HSE06 predicts that HfCu4Zn in F-43m has a D(E) averaged from about 0.4 eV below to about 0.4 eV above EF of 0.204 states/eV per atom. r2SCAN predicts that In3AlNP3 in Cm has a cell volume per atom of 21.7 A^3/atom. WC gives W2MoCrN4 in P-6m2 a D(E) averaged from about 0.2 eV below to about 0.2 eV above EF of 0.501 states/eV per atom. r2SCAN gives Rh3NiAl4 in P4/mmm an a-axis lattice constant of 2.967 Å and a cell parameter along the c axis of 11.69 Å.